DFT results

| compound | symmetry | case | method | remark | result | expt. |
|---|---|---|---|---|---|---|
| freestanding ZrO2 membrane with (001) faces and 6 cation layers, derived from the antipolar orthorhombic Pbca polymorph | - | hkl in the 10.1 × 5.3 × 5.1 Å cell setting, 5 H2O/53 Å² adsorbed on each face | r²SCAN+rVV10 | not checked against measurements; some molecules are loosely bound and turn easily; sensitive to the arrangement of H | layer-resolved ECoN, cation layer 1 from the higher-E_vac surface 6.9; layer-resolved ECoN, cation layer 2 from the higher-E_vac surface 6.8; layer-resolved ECoN, cation layer 3 from the higher-E_vac surface 6.8; layer-resolved ECoN, cation layer 4 from the higher-E_vac surface 6.8; layer-resolved ECoN, cation layer 5 from the higher-E_vac surface 6.8; layer-resolved ECoN, cation layer 6 from the higher-E_vac surface 6.7 | - |
| zinc-blende gallium(III) arsenide | - | Cr_Ga center, net magnetization 3 μB (q = 0), 4 μB (q = -1) | DD-r²SCAN | - | (-/0) defect level above the top of the valence band 0.75 eV; (-/0) defect level below the bottom of the conduction band 0.60 eV | GaAs (F-43m): defect level above the valence band 0.79 eV (for Cr, single acceptor), defect level below the conduction band 0.81 eV (for Cr, acceptor, extrapolated to 0 K) |
| tungsten substituted on the hafnium site at the 180° domain wall on (010) in ferroelectric Pca2_1 HfO2 | - | tetragonal order reversed and polar layers in registry across the DW (local Pbca structure), defect charge +2, site (0, 0, 0) of the nonpolar reference cell, 1 defect/53 Å² of DW, DW propagation by O displacement across the cation plane | r²SCAN+rVV10 | not checked against measurements; uncorrected for its images' field, which can attract the wall | barrier to the wall stepping through the defect in the more favourable direction 0.976 eV; activation energy for the domain wall to step through the defect (harder direction) 0.994 eV; E_a for domain-wall motion past the defect (overall, easy direction) 1.136 eV; largest overall uphill energy for the domain wall to get past the defect, harder of the two directions 1.136 eV | - |
| InGaZnO4 (indium gallium zinc oxide) | P2/m, no. 10 | (Li_Zn–F_O) defect complex, Ga and Zn ordered in rows, charge +2, spin 1, on the O site with 3 In and 1 Zn at a mean 2.12 Å, about C1 symmetry, nucleus: Ga with 5 O at 1.87 to 2.11 Å, 1.91 Å from the atom with the most spin | PBEsol on HSE06 geometries | the isotropic part lacks core polarization | gallium-69 contact hyperfine constant -35.6 MHz; anisotropic part (A∥ − a_iso)/2 of the ⁶⁹Ga hyperfine interaction 0.18 MHz | - |
| a single Sn adatom on bare α-Al2O3(0001) | - | unreacted with the surface | HSE06+D3(BJ)//r²SCAN+rVV10 | the same calculation in r2SCAN+rVV10 missed its lab check | adsorption energy relative to the isolated gas-phase atom (positive = exothermic) 1.92 eV | - |
| initially bare AlN(10-10), after adsorbing 2.2 F per nm² | - | 0.93 nm² cell | RPBE//r²SCAN+rVV10 | - | surface-modification-induced change in vacuum level relative to the electrostatic potential at the slab center 1.20 eV | - |
| anti-aligned SnSe2 bilayer in the AbC AcB registry | - | stacking read from the bottom up, capitals denote anions, electrostatically doped in a symmetric double-gate geometry, carrier temperature 300 K, ions clamped | LDA | not checked against measurements | proportion of carriers residing in layer 1 from the bottom for a total sheet hole density of 3×10¹³ cm⁻² 0.57; proportion of carriers residing in layer 2 from the bottom for a total sheet hole density of 3×10¹³ cm⁻² 0.43; proportion of carriers residing in layer 1 from the bottom for a total sheet hole density of 1×10¹³ cm⁻² 0.59; proportion of carriers residing in layer 2 from the bottom for a total sheet hole density of 1×10¹³ cm⁻² 0.41; proportion of carriers residing in layer 1 from the bottom for a total sheet hole density of 0.3×10¹³ cm⁻² 0.60; proportion of carriers residing in layer 2 from the bottom for a total sheet hole density of 0.3×10¹³ cm⁻² 0.40 | - |
| alpha-quartz silicon dioxide | P3_221, no. 154 | (B_Si–Al_Si) defect complex, charge -1, spin 1/2, about C1 symmetry, nucleus: O with 1 B at 1.53 Å and 1 Al at 1.84 Å, with the most spin | r²SCAN on HSE06 geometries | HSE06, which gave the structure, may spread the hole too far | ¹⁷O nuclear quadrupole coupling e²Qq/h -12.4 MHz; site spin magnetisation (Voronoi-cell integration) 0.783 electrons | - |